Relaxed structures from a DFT study of atomic I adsorbed on Ru(0001) precovered with 4.9 C2H5 per nm²

They can include metastable forms and reference structures, such as a clean host or a free molecule. Learned potentials proposed many of the starting structures, and made any amorphous part.

A slab (C10H25IRu64), relaxed in rev-vdW-DF2 with the first 32 atoms held:
100
Lattice="10.8425 0 0 -5.4212 9.3898 0 0 0 22.5" pbc="T T F"
Ru 0 1.565 6
Ru 2.711 1.565 6
Ru 5.421 1.565 6
Ru 8.132 1.565 6
Ru -1.355 3.912 6
Ru 1.355 3.912 6
Ru 4.066 3.912 6
Ru 6.777 3.912 6
Ru -2.711 6.26 6
Ru 0 6.26 6
Ru 2.711 6.26 6
Ru 5.421 6.26 6
Ru -4.066 8.607 6
Ru -1.355 8.607 6
Ru 1.355 8.607 6
Ru 4.066 8.607 6
Ru 1.355 0.783 8.138
Ru 4.066 0.783 8.138
Ru 6.777 0.783 8.138
Ru 9.487 0.783 8.138
Ru 0 3.13 8.138
Ru 2.711 3.13 8.138
Ru 5.421 3.13 8.138
Ru 8.132 3.13 8.138
Ru -1.355 5.477 8.138
Ru 1.355 5.477 8.138
Ru 4.066 5.477 8.138
Ru 6.777 5.477 8.138
Ru -2.711 7.825 8.138
Ru 0 7.825 8.138
Ru 2.711 7.825 8.138
Ru 5.421 7.825 8.138
Ru 5.431 6.243 10.233
Ru 0.021 1.545 10.253
Ru 8.133 1.549 10.287
Ru 2.72 1.561 10.271
Ru 5.432 1.576 10.281
Ru -1.335 3.902 10.256
Ru 1.364 3.921 10.283
Ru 4.089 3.905 10.28
Ru 6.767 3.917 10.263
Ru -2.727 6.256 10.265
Ru 0.032 6.256 10.274
Ru 2.705 6.266 10.266
Ru -4.052 8.602 10.262
Ru -1.349 8.599 10.265
Ru 1.367 8.602 10.259
Ru 4.055 8.604 10.272
Ru 4.069 0.754 12.326
Ru 6.804 0.764 12.326
Ru 9.508 0.771 12.342
Ru 0.03 3.089 12.314
Ru 2.722 3.131 12.315
Ru 8.12 3.137 12.303
Ru -1.366 5.479 12.282
Ru 4.078 5.472 12.317
Ru -2.707 7.829 12.326
Ru 0.025 7.818 12.323
Ru 5.423 7.797 12.304
Ru 1.309 0.798 12.361
Ru 5.432 3.063 12.411
Ru 1.353 5.431 12.398
Ru 6.848 5.429 12.367
Ru 2.793 7.779 12.384
C 0.131 1.392 14.1
C 8.003 4.873 14.101
C 4.018 7.187 14.078
H 9.868 1.027 14.204
H -1.762 5.277 14.186
H 4.139 6.056 14.245
H 5.138 7.524 14.16
H -0.001 2.514 14.273
H 8.165 3.754 14.264
C 5.308 2.619 14.524
C 1.128 5.088 14.526
H 6.669 0.859 14.562
H 2.384 3.28 14.608
I -1.338 8.469 14.599
H 4.329 2.149 14.71
H 0.13 4.658 14.716
H 5.256 3.612 14.996
H 1.099 6.097 14.966
C 6.401 1.769 15.162
C 2.179 4.211 15.192
H 7.341 2.318 15.313
H 3.148 4.714 15.314
C 0.781 0.868 15.393
C 7.343 5.405 15.387
H -3.524 6.504 15.37
C 3.417 7.735 15.385
H 3.414 8.834 15.374
H -4.597 9.159 15.386
H 1.81 1.237 15.493
H 6.311 5.047 15.488
H 2.377 7.408 15.514
H 6.088 1.366 16.144
H 1.859 3.861 16.193
H 0.214 1.187 16.287
H 7.902 5.089 16.287
H 3.994 7.398 16.266

A slab (C10H25IRu64), relaxed in rev-vdW-DF2 with the first 32 atoms held:
100
Lattice="10.8425 0 0 -5.4212 9.3898 0 0 0 22.5" pbc="T T F"
Ru 0 1.565 6
Ru 2.711 1.565 6
Ru 5.421 1.565 6
Ru 8.132 1.565 6
Ru -1.355 3.912 6
Ru 1.355 3.912 6
Ru 4.066 3.912 6
Ru 6.777 3.912 6
Ru -2.711 6.26 6
Ru 0 6.26 6
Ru 2.711 6.26 6
Ru 5.421 6.26 6
Ru -4.066 8.607 6
Ru -1.355 8.607 6
Ru 1.355 8.607 6
Ru 4.066 8.607 6
Ru 1.355 0.783 8.138
Ru 4.066 0.783 8.138
Ru 6.777 0.783 8.138
Ru 9.487 0.783 8.138
Ru 0 3.13 8.138
Ru 2.711 3.13 8.138
Ru 5.421 3.13 8.138
Ru 8.132 3.13 8.138
Ru -1.355 5.477 8.138
Ru 1.355 5.477 8.138
Ru 4.066 5.477 8.138
Ru 6.777 5.477 8.138
Ru -2.711 7.825 8.138
Ru 0 7.825 8.138
Ru 2.711 7.825 8.138
Ru 5.421 7.825 8.138
Ru 5.429 6.242 10.241
Ru 8.139 1.549 10.299
Ru 0.014 1.553 10.282
Ru 2.714 1.556 10.271
Ru 5.437 1.573 10.28
Ru -1.341 3.899 10.256
Ru 1.365 3.917 10.264
Ru 4.091 3.901 10.276
Ru 6.767 3.916 10.263
Ru -2.729 6.257 10.263
Ru 0.031 6.255 10.267
Ru 2.708 6.268 10.252
Ru -4.059 8.609 10.281
Ru -1.348 8.598 10.261
Ru 1.371 8.606 10.257
Ru 4.06 8.606 10.277
Ru 4.077 0.744 12.321
Ru 6.799 0.766 12.331
Ru 9.496 0.772 12.345
Ru 0.041 3.146 12.328
Ru 2.723 3.121 12.309
Ru 8.123 3.136 12.308
Ru -1.378 5.484 12.273
Ru 4.067 5.469 12.317
Ru -2.697 7.825 12.327
Ru 0.035 7.807 12.315
Ru 5.422 7.798 12.307
Ru 1.309 0.764 12.391
Ru 5.441 3.06 12.408
Ru 1.346 5.405 12.371
Ru 6.846 5.433 12.363
Ru 2.777 7.758 12.373
C 7.995 4.891 14.108
C 3.888 7.051 14.1
H 0.075 3.634 14.243
H -1.771 5.293 14.19
H 4.118 5.918 14.209
H 8.153 3.776 14.28
C 0.889 4.451 14.26
H 4.924 7.492 14.292
H 9.512 0.609 14.415
C 0.911 0.591 14.527
H 6.727 0.829 14.537
C 5.372 2.595 14.524
H 2.662 3.135 14.473
I -1.269 8.445 14.601
H 4.406 2.107 14.723
H 0.365 5.235 14.837
H -4.277 8.937 14.786
H 1.688 1.208 15.003
H 5.319 3.582 15.01
C 2.061 3.88 15.05
C -0.466 0.956 15.061
C 6.478 1.746 15.139
H -0.607 2.036 15.196
H 7.425 2.286 15.269
H 2.067 6.875 15.295
C 3.041 7.38 15.347
H 2.763 4.663 15.365
C 7.326 5.443 15.381
H -3.506 6.541 15.367
H 2.844 8.456 15.419
H 6.28 5.12 15.46
H 10.16 0.463 16.029
H 1.73 3.331 15.952
H 6.185 1.342 16.128
H 7.854 5.108 16.292
H 3.554 7.064 16.276

A slab (C10H25IRu64), relaxed in rev-vdW-DF2 with the first 32 atoms held:
100
Lattice="10.8425 0 0 -5.4212 9.3898 0 0 0 22.5" pbc="T T F"
Ru 0 1.565 6
Ru 2.711 1.565 6
Ru 5.421 1.565 6
Ru 8.132 1.565 6
Ru -1.355 3.912 6
Ru 1.355 3.912 6
Ru 4.066 3.912 6
Ru 6.777 3.912 6
Ru -2.711 6.26 6
Ru 0 6.26 6
Ru 2.711 6.26 6
Ru 5.421 6.26 6
Ru -4.066 8.607 6
Ru -1.355 8.607 6
Ru 1.355 8.607 6
Ru 4.066 8.607 6
Ru 1.355 0.783 8.138
Ru 4.066 0.783 8.138
Ru 6.777 0.783 8.138
Ru 9.487 0.783 8.138
Ru 0 3.13 8.138
Ru 2.711 3.13 8.138
Ru 5.421 3.13 8.138
Ru 8.132 3.13 8.138
Ru -1.355 5.477 8.138
Ru 1.355 5.477 8.138
Ru 4.066 5.477 8.138
Ru 6.777 5.477 8.138
Ru -2.711 7.825 8.138
Ru 0 7.825 8.138
Ru 2.711 7.825 8.138
Ru 5.421 7.825 8.138
Ru 0.007 6.261 10.234
Ru 0.006 1.576 10.264
Ru 2.718 1.562 10.267
Ru 5.428 1.569 10.271
Ru 8.128 1.552 10.273
Ru -1.323 3.928 10.263
Ru 1.344 3.928 10.254
Ru 4.087 3.892 10.256
Ru 6.757 3.9 10.25
Ru -2.697 6.26 10.265
Ru 2.7 6.261 10.27
Ru 5.423 6.265 10.281
Ru -4.069 8.594 10.264
Ru -1.343 8.595 10.268
Ru 1.364 8.593 10.307
Ru 4.084 8.592 10.289
Ru 1.343 0.774 12.304
Ru 4.074 0.762 12.317
Ru 6.78 0.775 12.325
Ru 9.508 0.808 12.32
Ru 2.685 3.129 12.302
Ru 8.126 3.157 12.277
Ru 4.041 5.45 12.297
Ru 6.796 5.479 12.311
Ru -2.716 7.821 12.334
Ru -0.011 7.786 12.348
Ru -0.005 3.057 12.385
Ru 5.436 3.069 12.391
Ru -1.41 5.432 12.371
Ru 1.401 5.427 12.369
Ru 2.74 7.826 12.365
Ru 5.363 7.814 12.394
H 8.05 3.665 14.127
C -2.608 4.806 14.059
C 2.561 4.751 14.063
H 7.138 5.21 14.148
H 2.714 3.614 14.201
H 3.649 5.12 14.176
H 9.552 1.369 14.282
C -0.404 2.093 14.282
H 3.304 7.611 14.353
C 4.422 7.865 14.35
H 1.25 0.611 14.473
H 6.657 0.894 14.536
C 5.466 2.785 14.545
I -1.379 8.62 14.588
H 4.43 8.904 14.703
H 4.446 2.461 14.806
H -0.834 2.916 14.874
C 0.746 1.436 15.041
H 5.603 3.792 14.978
C 6.472 1.812 15.158
H 5.129 5.944 15.199
H 1.528 2.161 15.306
H 7.461 2.26 15.33
C 1.885 5.185 15.376
H 1.674 6.264 15.381
C 5.092 7.016 15.438
H 0.928 4.659 15.492
C -2.081 5.132 15.466
H -1.026 4.854 15.577
H 6.134 7.35 15.572
H -2.158 6.209 15.661
H 0.405 0.945 15.973
H 6.12 1.411 16.128
H 8.177 4.608 16.243
H 2.517 4.947 16.25
H 4.575 7.13 16.409

A slab (C10H25IRu64), relaxed in rev-vdW-DF2 with the first 32 atoms held:
100
Lattice="10.8425 0 0 -5.4212 9.3898 0 0 0 22.5" pbc="T T F"
Ru 0 1.565 6
Ru 2.711 1.565 6
Ru 5.421 1.565 6
Ru 8.132 1.565 6
Ru -1.355 3.912 6
Ru 1.355 3.912 6
Ru 4.066 3.912 6
Ru 6.777 3.912 6
Ru -2.711 6.26 6
Ru 0 6.26 6
Ru 2.711 6.26 6
Ru 5.421 6.26 6
Ru -4.066 8.607 6
Ru -1.355 8.607 6
Ru 1.355 8.607 6
Ru 4.066 8.607 6
Ru 1.355 0.783 8.138
Ru 4.066 0.783 8.138
Ru 6.777 0.783 8.138
Ru 9.487 0.783 8.138
Ru 0 3.13 8.138
Ru 2.711 3.13 8.138
Ru 5.421 3.13 8.138
Ru 8.132 3.13 8.138
Ru -1.355 5.477 8.138
Ru 1.355 5.477 8.138
Ru 4.066 5.477 8.138
Ru 6.777 5.477 8.138
Ru -2.711 7.825 8.138
Ru 0 7.825 8.138
Ru 2.711 7.825 8.138
Ru 5.421 7.825 8.138
Ru 0.014 1.556 10.282
Ru 2.712 1.559 10.272
Ru 5.426 1.574 10.278
Ru 8.139 1.556 10.284
Ru -1.353 3.904 10.268
Ru 1.364 3.92 10.261
Ru 4.089 3.902 10.275
Ru 6.777 3.905 10.253
Ru -2.72 6.246 10.269
Ru 5.441 6.234 10.261
Ru 0.025 6.25 10.265
Ru 2.703 6.272 10.25
Ru -4.058 8.61 10.278
Ru -1.351 8.604 10.262
Ru 1.37 8.605 10.252
Ru 4.056 8.608 10.272
Ru 4.067 0.754 12.327
Ru 6.796 0.777 12.325
Ru 9.489 0.798 12.34
Ru 2.723 3.121 12.314
Ru 8.144 3.134 12.296
Ru 0.022 3.153 12.336
Ru -1.369 5.465 12.289
Ru 4.05 5.476 12.313
Ru -2.688 7.816 12.318
Ru 0.031 7.805 12.312
Ru 5.407 7.813 12.293
Ru 1.309 0.76 12.388
Ru 5.463 3.075 12.404
Ru 1.339 5.406 12.371
Ru 6.809 5.471 12.389
Ru 2.766 7.761 12.363
C 3.817 7.071 14.114
H 4.058 5.942 14.207
H 0.092 3.619 14.258
C 0.917 4.422 14.255
H 4.837 7.526 14.31
H 9.512 0.562 14.409
H 6.734 0.693 14.372
H 2.713 3.104 14.429
C 0.906 0.576 14.521
C 5.552 2.599 14.517
C 6.957 5.757 14.526
I -1.256 8.501 14.591
H -3.881 6.838 14.739
H 4.575 2.187 14.807
H 0.413 5.206 14.848
H -1.73 5.491 14.764
H -4.272 8.927 14.787
H 6.02 5.362 14.949
H 1.677 1.201 14.996
C 6.652 1.654 14.971
H 7.649 2.115 14.959
H 5.659 3.571 15.019
C 2.106 3.844 15.017
C -0.475 0.928 15.054
H 8.173 4.02 15.076
H -0.629 2.008 15.184
C -2.681 5.114 15.195
H 2.807 4.626 15.336
H 1.985 6.876 15.292
C 2.962 7.374 15.359
H 2.771 8.45 15.454
H 1.791 3.277 15.913
H 10.158 0.438 16.024
H 6.472 1.256 15.991
H -2.635 5.337 16.28
H 3.467 7.037 16.283

A slab (C10H25Ru64), relaxed in rev-vdW-DF2 with the first 32 atoms held:
99
Lattice="10.8425 0 0 -5.4212 9.3898 0 0 0 22.5" pbc="T T F"
Ru 0 1.565 6
Ru 2.711 1.565 6
Ru 5.421 1.565 6
Ru 8.132 1.565 6
Ru -1.355 3.912 6
Ru 1.355 3.912 6
Ru 4.066 3.912 6
Ru 6.777 3.912 6
Ru -2.711 6.26 6
Ru 0 6.26 6
Ru 2.711 6.26 6
Ru 5.421 6.26 6
Ru -4.066 8.607 6
Ru -1.355 8.607 6
Ru 1.355 8.607 6
Ru 4.066 8.607 6
Ru 1.355 0.783 8.138
Ru 4.066 0.783 8.138
Ru 6.777 0.783 8.138
Ru 9.487 0.783 8.138
Ru 0 3.13 8.138
Ru 2.711 3.13 8.138
Ru 5.421 3.13 8.138
Ru 8.132 3.13 8.138
Ru -1.355 5.477 8.138
Ru 1.355 5.477 8.138
Ru 4.066 5.477 8.138
Ru 6.777 5.477 8.138
Ru -2.711 7.825 8.138
Ru 0 7.825 8.138
Ru 2.711 7.825 8.138
Ru 5.421 7.825 8.138
Ru 5.433 6.248 10.233
Ru 0.021 1.546 10.251
Ru 2.716 1.558 10.272
Ru 5.433 1.578 10.27
Ru 8.137 1.551 10.283
Ru -1.335 3.902 10.254
Ru 1.359 3.924 10.283
Ru 4.093 3.904 10.281
Ru 6.772 3.92 10.259
Ru -2.72 6.261 10.277
Ru 0.026 6.266 10.28
Ru 2.704 6.267 10.264
Ru -4.04 8.602 10.259
Ru -1.349 8.596 10.278
Ru 1.357 8.597 10.251
Ru 4.056 8.607 10.269
Ru 6.792 0.744 12.325
Ru 9.515 0.774 12.339
Ru 0.029 3.092 12.315
Ru 2.71 3.141 12.304
Ru 8.116 3.139 12.316
Ru -1.371 5.52 12.311
Ru 4.076 5.47 12.317
Ru -2.687 7.848 12.322
Ru 0.008 7.822 12.319
Ru 5.432 7.801 12.308
Ru 1.323 0.783 12.375
Ru 4.094 0.775 12.359
Ru 5.413 3.038 12.406
Ru 1.343 5.449 12.406
Ru 6.842 5.427 12.363
Ru 2.788 7.776 12.384
C 0.157 1.375 14.111
C 7.949 4.774 14.099
C 4.013 7.175 14.068
H 9.899 1.006 14.221
H 8.18 3.649 14.23
H 4.142 6.041 14.227
H 5.133 7.518 14.153
H 4.154 1.16 14.271
C 4.98 1.975 14.263
H 0.028 2.494 14.291
H -1.869 5.252 14.27
H 6.772 0.644 14.464
C 1.066 5.12 14.533
H 2.315 3.326 14.716
H 0.076 4.659 14.697
H 4.475 2.757 14.856
C 6.159 1.391 15.041
H 0.987 6.13 14.967
C 2.115 4.279 15.254
H 6.129 4.702 15.317
C 7.13 5.158 15.348
C 0.839 0.835 15.384
H 6.856 2.175 15.371
H 3.081 4.793 15.354
H 7.005 6.25 15.398
C 3.421 7.7 15.389
H 3.424 8.799 15.398
H -4.534 9.127 15.361
H 1.871 1.204 15.461
H 2.381 7.371 15.515
H 5.821 0.823 15.929
H 0.295 1.143 16.295
H 1.785 3.994 16.273
H 7.633 4.83 16.275
H 4.001 7.347 16.261
